single Mg atom on freestanding pristine monolayer 1H-MoSe2 by r2SCAN+rVV10 (remark: this method missed its lab check; the saddle is unconfirmed) -> relative energy of the permeation transition state (reference: isolated atom) 2.81 eV, relative energy of the pass-through transition state (zero: Mg atom in its bulk) 4.62 eV
one Ag atom on free-standing monolayer 1H-MoS2 with two neighbouring empty S columns by r2SCAN+rVV10 (remark: this method missed its lab check) -> relative energy of the permeation transition state (reference: isolated atom) 0.00 eV, relative energy of the pass-through transition state (zero: Ag atom in its bulk) 3.17 eV, transition-state energy for passing through the sheet, relative to an adatom on the pristine sheet 0.87 eV
one W atom on free-standing monolayer 1T-PtS2 with two S vacancies, one in each face and as close as they can be by r2SCAN+rVV10 (remark: this method missed its lab check; the empty opening is metastable) -> relative energy of the permeation transition state (reference: isolated atom) -6.04 eV, relative energy of the pass-through transition state (zero: W atom in its bulk) 2.32 eV
Re single atom on defective free-standing 1H-TaS2 monolayer with one missing Ta atom by r2SCAN+rVV10 on rev-vdW-DF2 geometries (remark: this method missed its lab check; the top is a crossing of two electronic states; a second code binds it more weakly; noisy, as this method makes the sheet falsely magnetic) -> relative energy of the permeation transition state (reference: isolated atom) -6.82 eV
single Fe atom on free-standing graphene with a C monovacancy by r2SCAN+rVV10 (remark: this method missed its lab check; an electronic state is unsure) -> relative energy of the permeation transition state (reference: isolated atom) -4.09 eV, relative energy of the pass-through transition state (zero: Fe atom in its bulk) 0.79 eV, transition-state energy for passing through the sheet, relative to an adatom on the pristine sheet -3.43 eV
isolated Ca atom on a suspended pristine 1T-PtSe2 monolayer by r2SCAN+rVV10 (remark: this method missed its lab check; may not be converged) -> relative energy of the permeation transition state (reference: isolated atom) -0.41 eV, relative energy of the pass-through transition state (zero: Ca atom in its bulk) 1.82 eV
Ta adatom on free-standing O-doped 1H-MoSe2 monolayer (one upper-face Se replaced by O) by HSE06+rVV10 on r2SCAN+rVV10 geometries (remark: the same calculation in r2SCAN+rVV10 missed its lab check; the atom pulls one of the sheet's from its place) -> relative energy of the permeation transition state (reference: isolated atom) -3.43 eV, transition-state energy for passing through the sheet, relative to an adatom on the pristine sheet -1.03 eV
one In atom on free-standing pristine monolayer 1T-SnS2 by RPBE on r2SCAN+rVV10 geometries (remark: the same calculation in r2SCAN+rVV10 missed its lab check; may not be converged) -> relative energy of the permeation transition state (reference: isolated atom) 1.39 eV
single-atom Ir on a suspended graphene sheet with a 4O-substituted divacancy rim by rev-vdW-DF2 on r2SCAN+rVV10 geometries (remark: the same calculation in r2SCAN+rVV10 missed its lab check) -> relative energy of the permeation transition state (reference: isolated atom) -1.25 eV, transition-state energy for passing through the sheet, relative to an adatom on the pristine sheet 0.26 eV
unsupported defect-free monolayer hexagonal BN carrying a single phosphorus atom by r2SCAN+rVV10 (remark: r2SCAN+rVV10 missed the one such barrier measured; bonds of the sheet break open; the guest pulls one of the sheet's atoms from its place) -> transition-state energy E_TS for penetration (isolated-atom reference) 5.76 eV
single Hf adatom on a free-standing pristine GaS monolayer by r2SCAN+rVV10 (remark: this method missed its lab check; may not be converged; the highest hop lies on one face, not in the crossing) -> relative energy of the permeation transition state (reference: isolated atom) -1.09 eV, relative energy of the pass-through transition state (zero: Hf atom in its bulk) 5.60 eV
one Zn atom on free-standing pristine monolayer 1T-HfSe2 by RPBE on r2SCAN+rVV10 geometries (remark: the same calculation in r2SCAN+rVV10 missed its lab check; may not be converged) -> relative energy of the permeation transition state (reference: isolated atom) 2.90 eV
Cr adatom on a free-standing 1T-PtSe2 monolayer with a nearest-neighbour Se divacancy across the layer, one vacancy in the top and one in the bottom face by rev-vdW-DF2 on r2SCAN+rVV10 geometries (remark: the same calculation in r2SCAN+rVV10 missed its lab check; may not be converged) -> relative energy of the permeation transition state (reference: isolated atom) -3.14 eV, transition-state energy for passing through the sheet, relative to an adatom on the pristine sheet -1.50 eV
single Ti adatom on a free-standing pristine InSe monolayer by RPBE on r2SCAN+rVV10 geometries (remark: the same calculation in r2SCAN+rVV10 missed its lab check; the highest hop lies on one face, not in the crossing) -> relative energy of the permeation transition state (reference: isolated atom) -1.42 eV
Nb (single atom) / free-standing 1L h-BN with one V_N by r2SCAN+rVV10 (remark: this method missed its lab check) -> relative energy of the permeation transition state (reference: isolated atom) -1.11 eV, relative energy of the pass-through transition state (zero: Nb atom in its bulk) 5.65 eV, transition-state energy for passing through the sheet, relative to an adatom on the pristine sheet -0.18 eV
lone zirconium adatom on suspended monolayer graphene with a subnanometre one-ring pore (six C atoms removed) whose 6 edge atoms are each capped by one fluorine atom by RPBE on r2SCAN+rVV10 geometries (remark: the same calculation in r2SCAN+rVV10 missed its lab check) -> relative energy of the permeation transition state (reference: isolated atom) -1.42 eV, transition-state energy for passing through the sheet, relative to an adatom on the pristine sheet -0.03 eV
one Ca atom on suspended single-layer 1H-MoS2 with two adjacent S2 double vacancies, each an empty column by RPBE on r2SCAN+rVV10 geometries (remark: the same calculation in r2SCAN+rVV10 missed its lab check) -> relative energy of the permeation transition state (reference: isolated atom) 0.80 eV, transition-state energy for passing through the sheet, relative to an adatom on the pristine sheet 1.55 eV
one Mo atom on free-standing monolayer 1T-ZrS2 with one S vacancy in the upper face by r2SCAN+rVV10 (remark: this method missed its lab check; the top is a crossing of two electronic states) -> relative energy of the permeation transition state (reference: isolated atom) -1.31 eV, relative energy of the pass-through transition state (zero: Mo atom in its bulk) 4.68 eV, transition-state energy for passing through the sheet, relative to an adatom on the pristine sheet 2.26 eV
single V adatom on a free-standing pristine GaSe monolayer by r2SCAN+rVV10 (remark: this method missed its lab check; the highest hop lies on one face, not in the crossing) -> relative energy of the permeation transition state (reference: isolated atom) -1.03 eV, relative energy of the pass-through transition state (zero: V atom in its bulk) 3.88 eV
isolated K atom on a suspended pristine 1T-HfSe2 monolayer by r2SCAN+rVV10 (remark: this method missed its lab check; may not be converged) -> relative energy of the permeation transition state (reference: isolated atom) 3.68 eV, relative energy of the pass-through transition state (zero: K atom in its bulk) 4.60 eV
Fe adatom on freestanding 1T-PtSe2 (monolayer) with an isolated Pt vacancy by r2SCAN+rVV10 (remark: this method missed its lab check; may not be converged; the atom pulls one of the sheet's from its place) -> relative energy of the permeation transition state (reference: isolated atom) -3.40 eV, relative energy of the pass-through transition state (zero: Fe atom in its bulk) 1.48 eV, transition-state energy for passing through the sheet, relative to an adatom on the pristine sheet -1.23 eV
Ru adatom on free-standing O-doped 1H-WSe2 monolayer (one upper-face Se replaced by O) by RPBE on r2SCAN+rVV10 geometries (remark: the same calculation in r2SCAN+rVV10 missed its lab check) -> relative energy of the permeation transition state (reference: isolated atom) 0.15 eV, transition-state energy for passing through the sheet, relative to an adatom on the pristine sheet 1.76 eV
one Zr atom on free-standing monolayer 1T-PtSe2 with one Se vacancy in the upper face by rev-vdW-DF2 on r2SCAN+rVV10 geometries (remark: the same calculation in r2SCAN+rVV10 missed its lab check; may not be converged) -> relative energy of the permeation transition state (reference: isolated atom) -4.37 eV, transition-state energy for passing through the sheet, relative to an adatom on the pristine sheet -0.31 eV
one Y atom on suspended single-layer 1H-WS2 with two adjacent S2 double vacancies, each an empty column by rev-vdW-DF2 on r2SCAN+rVV10 geometries (remark: the same calculation in r2SCAN+rVV10 missed its lab check) -> relative energy of the permeation transition state (reference: isolated atom) -1.49 eV, transition-state energy for passing through the sheet, relative to an adatom on the pristine sheet 0.43 eV
single Ti atom on freestanding 1T-HfS2 monolayer with one S vacancy in the top S layer by HSE06+rVV10 on r2SCAN+rVV10 geometries (remark: the same calculation in r2SCAN+rVV10 missed its lab check; may not be converged) -> relative energy of the permeation transition state (reference: isolated atom) -1.58 eV, transition-state energy for passing through the sheet, relative to an adatom on the pristine sheet 2.21 eV
one Au atom on free-standing monolayer 1H-MoS2 with O in place of both S atoms of one column by HSE06+rVV10 on r2SCAN+rVV10 geometries (remark: the same calculation in r2SCAN+rVV10 missed its lab check) -> relative energy of the permeation transition state (reference: isolated atom) 4.21 eV, transition-state energy for passing through the sheet, relative to an adatom on the pristine sheet 5.01 eV
single niobium atom on free-standing graphene with a divacancy whose 4 rim carbons each carry one H by rev-vdW-DF2 on r2SCAN+rVV10 geometries (remark: the same calculation in r2SCAN+rVV10 missed its lab check) -> relative energy of the permeation transition state (reference: isolated atom) -2.46 eV, transition-state energy for passing through the sheet, relative to an adatom on the pristine sheet -1.00 eV
Ni single atom on freestanding graphene with a V_6 hole (one C6 ring removed) edged by 6 substitutional O atoms by RPBE on r2SCAN+rVV10 geometries (remark: the same calculation in r2SCAN+rVV10 missed its lab check; the saddle is unconfirmed) -> relative energy of the permeation transition state (reference: isolated atom) 0.20 eV, transition-state energy for passing through the sheet, relative to an adatom on the pristine sheet 0.96 eV
one Mo atom on free-standing monolayer 1H-MoS2 with one S vacancy in the upper face, at 2% biaxial tension by RPBE on r2SCAN+rVV10 geometries (remark: the same calculation in r2SCAN+rVV10 missed its lab check; the top is a crossing of two electronic states) -> relative energy of the permeation transition state (reference: isolated atom) -0.64 eV, transition-state energy for passing through the sheet, relative to an adatom on the pristine sheet 0.38 eV
Ni adatom on freestanding 1T-PtSe2 (monolayer) with an isolated Pt vacancy by rev-vdW-DF2 on r2SCAN+rVV10 geometries (remark: the same calculation in r2SCAN+rVV10 missed its lab check) -> relative energy of the permeation transition state (reference: isolated atom) -3.55 eV
Al adatom on a free-standing h-BN monolayer with a 21.8° 5-7 grain boundary with N-N bonds by r2SCAN+rVV10 (remark: this method missed its lab check; the highest hop lies on one face, not in the crossing) -> relative energy of the permeation transition state (reference: isolated atom) 0.03 eV, relative energy of the pass-through transition state (zero: Al atom in its bulk) 3.76 eV, transition-state energy for passing through the sheet, relative to an adatom on the pristine sheet 0.33 eV
isolated In atom on a suspended pristine 1T-HfSe2 monolayer by HSE06+rVV10 on r2SCAN+rVV10 geometries (remark: the same calculation in r2SCAN+rVV10 missed its lab check; may not be converged) -> relative energy of the permeation transition state (reference: isolated atom) 2.44 eV